Simulation summary

DFT-r2SCAN run on amorphous InGaZnO4 of low density (5.24 g/cm³), O atom (bonded to 1 In, 1 Ga and 1 Zn; 2.93 Å from the defect) at an O vacancy holding two H (charge +2; as one H on metal and a hydroxyl; the missing O was bonded to 1 In, 1 Ga and 1 Zn; nearest metals Ga at 1.6 Å, Zn at 2.0 Å, Zn at 3.0 Å, In at 3.0 Å and In at 3.6 Å) (remark: such values missed their lab check; a learned potential made the glass) finished: ¹⁷O NMR quadrupolar coupling parameter C_Q = 5.32 MHz, electric field gradient asymmetry parameter = 0.28